DFT results

NbFeSe2 in P21/c, ultrathin sheet, 2 ML / r2SCAN+D3(BJ) / vacuum work function 4.71 eV
UCuGe in P-6m2, (11-20) surface, 6.1 Å film / DFT-PBEsol / vacuum work function 3.88 eV
Ca6ZnAl in I4/mmm, (100) surface, 13.2 Å film / DFT-PBEsol / vacuum work function 2.98 eV
Nb2Sn3 in Cmce, (001) surface, 7.1 Å film / DFT-HSE06 / vacuum work function 4.21 eV
Sc5Co2In4 in Pbam, (100) face, slab thickness = 11.2 Å / r2SCAN+rVV10 / vacuum work function 3.67 eV
Sr2PdAuIn4 in Amm2, (010) face, slab thickness = 6.8 Å / DFT-PBEsol / vacuum work function 3.44 eV
ScTi3In3 in P63/m, (10-10) face, slab thickness = 14.2 Å / DFT-PBEsol / vacuum work function 3.74 eV
Hf2TiN in Immm, (010) surface, 10.2 Å film / TASK / vacuum work function 2.82 eV
Co5Pd3 in P3m1, (11-20) surface, 5.2 Å film / DFT-HSE06 (remark: doubtful: the run may have ended in a false, metastable or unconverged electronic or spin state) / vacuum work function 4.47 eV
Pd3NiCu2 in P4/mmm, (110) face, slab thickness = 8.3 Å / DFT-r2SCAN / vacuum work function 4.91 eV
Ca3IrAl3Si2 in P-62m, (10-10) face, slab thickness = 11.8 Å / HISS+SOC / vacuum work function 2.95 eV
Zr3Pd5 in P4/mmm, (110) surface, 4.9 Å film / DFT-r2SCAN / vacuum work function 3.99 eV
SrCuMnGe2 in I-4m2, (100) surface, 8.4 Å film / HISS / vacuum work function 3.97 eV
Pd2P in Fm-3m, (111) face, slab thickness = 13.0 Å / DFT-HSE06 / vacuum work function 4.37 eV
MgZr2Sn in I4/mmm, (100) face, slab thickness = 6.5 Å / MS1 / vacuum work function 3.67 eV
Pd6ZnSi in I4/mmm, (100) surface, 6.1 Å film / DFT-r2SCAN / vacuum work function 5.02 eV